Computed values

amorphous form of InGaZnO4, O atom (neighbours Ga at 1.86 Å (which has 5 O), Ga at 2.01 Å (5 O), In at 2.11 Å (5 O); H at 2.21 Å; 2.21 Å from the defect) at an O vacancy holding one H (charge -1; as H on metal; the missing O was bonded to 1 In, 1 Ga and 1 Zn; nearest metals In at 1.5 Å, Ga at 1.6 Å, Ga at 2.6 Å, Ga at 3.5 Å and Ga at 3.6 Å) | HSE06 on r2SCAN geometries (remark: such values missed their lab check; a learned potential made the glass; the structure isn't a minimum in HSE06; metals trap two of the electrons, and in HSE06 such forms are almost never as stable as charge +1; the sign means little, as η is near 1) | ¹⁷O QCC (C_Q) -2.95 MHz | asymmetry parameter η of the electric field gradient tensor 0.94